Simulation summary

Formula, Space group, System, Method, "Anharmonicity σ, without zero-point motion, at 300 K by SCPH in a learned potential"
Bi2Ti2O7, P21, temperature: 300, "PET-MAD, anharmonic (SCPH), on a structure that the potential relaxed and DFT didn't", 0.27
NaIrSe2, P-3m1, temperature: 300, "PET-OMat, anharmonic (SCPH), on a structure that the potential relaxed and DFT didn't", 0.18
TlBi2Sn2PTe4, Cm, temperature: 300, "PET-OMat, anharmonic (SCPH), on a structure that the potential relaxed and DFT didn't", 0.37